FePt3Ga(010) surface in C2/c, 21.7 Å film
functional: HSE06
E_vac − EF: 5.12 eV

Zn2BiSbO6 in R-3, neutral Zn antisite on the Sb site (Zn_Sb), 40-atom cell, from the pure elements
functional: PET-OMAD-S (machine-learned potential)
defect formation enthalpy ΔHf: 4.05 eV

Nb8Rh in I4/mmm, neutral Nb vacancy (V_Nb) (next to 13 Nb and 1 Rh), 27-atom cell
functional: PBEsol
electronic density of states near the Fermi level (within about 0.4 eV): 0.909 states/eV per atom

NaHCl2 in Pnnm
functional: HSE06
computed electronic band gap: 6.89 eV

Mg5CuO6 in C2/m, Au at the Cu position (Au_Cu), 1 in 4
functional: r²SCAN
largest local magnetic moment (spin contribution): 0.668 μ_B

Ce2N2Se(10-11) surface in P-3m1, 6.1 Å film
functional: PBEsol
ionization potential: 2.76 eV

ordered Cd0.5Hg0.5Se0.75Te0.25 in R3m, Br at the Te position (Br_Te), 1 in 4
functional: r²SCAN
computed occupied-unoccupied gap: 0.000 eV

NaCl-type radium oxide, yttrium-for-radium substitution, 1 in 16
functional: PBEsol
remark: doubtful
energy of substitution: -1.24 eV

SrMg2Rh2 in I4/mmm, Al at the Mg position (Al_Mg), 1 in 10
functional: SOGGA
electronic density of states near the Fermi level (within about 0.4 eV): 0.458 states/eV per atom

LaB4C4 in P-6m2
functional: MS2
volume per atom: 12.9 Å³/atom

Ba3Sc2HfO9 in P-3m1, neutral Hf-on-Sc antisite, 30-atom cell
functional: r²SCAN
mean radial shift ⟨Δr⟩ of the defect's first neighbours (negative if inward): -0.028 angstrom
maximum host-atom displacement: 0.037 angstrom

Zr6PtGe2 in P31m, neutral Pt self-interstitial (Pt_i), 27-atom cell, from the pure elements
functional: r²SCAN
defect formation enthalpy ΔHf: -0.40 eV

CoPdNi2(110) surface in P4/mmm, 5.4 Å film
functional: vdW-DF2
E_vac − EF: 5.25 eV

TaMnRuGa in F-43m
functional: PBEsol+SOC
electronic density of states near the Fermi level (within about 0.2 eV): 0.852 states/eV per atom
largest local magnetic moment (spin contribution): 0.895 μ_B
largest magnitude of the atomic orbital moment μL: 0.041 μ_B

Sr4Ag in Fdd2
functional: GAM
electronic density of states near the Fermi level (within about 0.2 eV): 1.039 states/eV per atom

Pt7Cu in Fm-3m, Pd at the Cu position (Pd_Cu), 1 in 4
functional: MACE-MPA-0 (machine-learned potential)
energy of substitution: 0.50 eV

Ag3Cu2 in R-3m
functional: r²SCAN
unit-cell parameter a: 2.804 angstrom
c: 66.59 angstrom

Mo2Ru3Ni in P3m1, (11-20) surface, 5.4 Å film
functional: r2SCAN+rVV10
electronic density of states near the Fermi level (within about 0.2 eV): 1.134 states/eV per atom

NaIBr2(11-20) surface in P63/mmc, 4.6 Å film
functional: r2SCAN+D3(BJ)
γ_surf: 0.15 J m-2

ordered Al0.5Ga0.5 in Amm2, Cd at the Al position (Cd_Al) (next to 8 Al and 2 Ga), 1 in 15
functional: LDA
electronic density of states near the Fermi level (within about 0.4 eV): 0.373 states/eV per atom

RuTlOCl4, neutral Ru vacancy in a sheet, 28-atom cell, from the pure elements
functional: HSE06
remark: doubtful: it includes the strain energy of another functional's geometry
defect formation enthalpy ΔHf: 5.56 eV

TaW3S2Se6 in Pm, neutral Se antisite on the W site (Se_W) (site 2 of 3), 24-atom cell
functional: r2SCAN+rVV10
mean radial shift ⟨Δr⟩ of the defect's first neighbours (negative if inward): 0.119 angstrom
maximum host-atom displacement: 0.202 angstrom

FeCo3Ga2 in P4/mmm, (101) surface, 5.4 Å film
functional: r²SCAN
remark: doubtful
spin polarization around the Fermi energy: -15.36 %

ZrCuGe(001) surface in P4/nmm, 20.0 Å film
functional: r²SCAN
electronic density of states near the Fermi level (within about 0.2 eV): 0.445 states/eV per atom

Ca2BiI in R-3m, Te substituting for I, 1 in 7
functional: r²SCAN
unit-cell parameter a: 4.633 angstrom
c: 22.88 angstrom
doped-site bond distance d_avg, averaged over the 6 nearest neighbours: 3.285 angstrom
relative variation of the volume per atom: -1.704 %

ordered W0.75Mo0.25S0.25Se1.75 in Pm, neutral Se vacancy (V_Se) (site 4 of 7), 24-atom cell, from the pure elements
functional: r²SCAN
remark: doubtful: it includes the strain energy of another functional's geometry
defect formation enthalpy ΔHf: 3.16 eV

La3Pd2Si2N3 in I4/mmm
functional: PBEsol
computed electronic band gap: 0.00 eV

Ti2Pd2Ag in P4/mbm
functional: HSE06
remark: doubtful: it includes the strain energy of another functional's geometry
enthalpy of formation: -0.44 eV per atom

TiCu2 in P63/mmc
functional: PBEsol
bulk modulus K: 149 GPa

TmSeO3Cl in Pnma, (010) surface, 6.9 Å film
functional: TM
electron affinity: 6.47 eV

Sr2Pb4I5Br7 in Pm
functional: LDA
remark: doubtful: it includes the strain energy of another functional's geometry
enthalpy of formation: -1.42 eV per atom

Cs3IrH6 in Fm-3m
functional: HSE06
unit-cell parameter a: 9.120 angstrom
density ρ: 5.227 g/cm3
average nearest-neighbor distance: 2.120 angstrom
separation of the closest pair of atoms: 1.680 angstrom